DFT-r2SCAN run on Si(111), with one H on each top Si atom, then modified (added HCl: 2.6 per nm²), recoil ejection of H from the surface, kick along the outward normal to the H atom, which has 1 H-Si bond to the surface and lies 0.70 Å below the highest atom, 1.15 nm² cell at 0 K (remark: this method missed its lab check on differences between elements' cohesive energies) finished: energy to remove a neutral H atom to infinity without relaxation = 3.61 eV